Simulation summary

At the r2SCAN+rVV10 level, a C atom (in C6H15HfN2; bonded to 3 H and C; 2.5 Å above the adsorbate-free surface's top heavy atom) of the adsorbed product of the step O-Hf(NEtMe)3* → O-Hf(NEtMe)(NMeCHMe)* + HNEtMe (earlier: Hf(NEtMe)4 binds at O-H and loses NEtMe as HNEtMe) on (101)-oriented α-cristobalite SiO2 with a single-silanol surface concentration of 4.9 × 10¹⁴ cm⁻² (coverage 0.61 × 10¹⁴ cm⁻²) (remark: the product may have lower forms) shows a shortest bond length C-H of 1.09 Å, a longest bond length C-H of 1.10 Å and a bond length C-C of 1.52 Å. According to r2SCAN+rVV10, a C atom (bonded to 3 H and C; one of 2 alike) of intact adsorbed Ru(EtCp)2 on pristine molybdenum (110) substrate (coverage 0.89 × 10¹⁴ cm⁻²) (remark: partly dissociated, with a bond stretched by over 18%) has a shortest bond length C-H of 1.09 Å, a longest bond length C-H of 1.11 Å, a bond length C-C of 1.52 Å and a height above the adsorbate-free surface's top heavy atom of 3.0 Å. At the r2SCAN+rVV10 level, a C atom (bonded to 3 H and N; C-N 1.45 Å; one of 2 alike) of intact adsorbed SiMe2(NMe2)2 on Ru(0001)-p(2×2)-O (θ = 1/4, hcp sites) (coverage 0.99 × 10¹⁴ cm⁻²) shows a shortest bond length C-H of 1.09 Å, a longest bond length C-H of 1.10 Å and a height above the adsorbate-free surface's top heavy atom of 2.7 Å. At the r2SCAN+rVV10 level, a C atom (bonded to 3 H and Al; one of 2 alike) of intact adsorbed AlMe2F on hydroxylated (0001) surface of α-Al2O3 with a bridging OH density of 15.3 nm⁻² (coverage 0.73 × 10¹⁴ cm⁻²) shows a shortest bond length C-H of 1.09 Å, a longest bond length C-H of 1.10 Å, a bond length C-Al of 1.97 Å and a height above the adsorbate-free surface's top heavy atom of 2.8 Å.